[GW (G0W0 from r²SCAN)] HfAl2F8 [C2/m, monoclinic], lattice parameters set to HfGa2F8 values: theoretical band gap = 6.03 eV
[r²SCAN+rVV10] CSe2 [P42/mnm], at 6 GPa: theoretical band gap = 1.09 eV
[HSE06+D3(BJ)] C30H16N9 [P-1]: theoretical band gap = 0.47 eV
[PBE0@PBE] indium(III) fluoride (InF3) [R-3c, rhombohedral]: theoretical band gap = 7.17 eV [experiment: band gap 8.2 eV]
[HSE06 hybrid DFT] Zr2Ni12Si7 [P-3, trigonal], under biaxial strain of -3.6% in the (11-20) plane: theoretical band gap = 0.00 eV
[HSE06@PBE] PtS [P42/mmc], -1.5% biaxial strain in the (001) plane: theoretical band gap = 1.44 eV [experiment: unstrained PtS (P42/mmc): optical gap 0.8 eV (300 K, direct)]
[OFR2] W2ReSSe5 [Cm, monoclinic]: theoretical band gap = 0.00 eV
[DFT-LDA] C12H12Br2Cl2AgN2 [P-1, triclinic] (remark: doubtful: the cells may be in different spin or electronic states, so their differences needn't come from the stated change): theoretical band gap = 0.00 eV